Calculations on the Si-intercalated hcp Ru(0001) / hcp Ru(0001) junction at 3.5 Si atoms per nm² (stacking from bottom to top, close-packed rows parallel) with r2SCAN (remark: this method missed its lab check; an idealized interface; the parted faces rebuild) yield a work of separation (at the weakest cut) of 4.98 J/m².

With RPBE, we obtain for a (10$\bar{1}$3) twin boundary in TaN with the WC structure (remark: not checked against measurements) a work of separation of 3.50 J/m².